At the RPBE//r2SCAN+rVV10 level, the reaction Ni* + 2 Cl* + SMe2(g) → Ni vacancy + NiCl2(SMe2)(g) at a top Ni atom (originally bonded to 5 Cl) on (10-14) NiCl2 surface (1.44 nm² cell) (remark: not checked against measurements) shows an energy of the overall reaction per atom removed of 0.64 eV.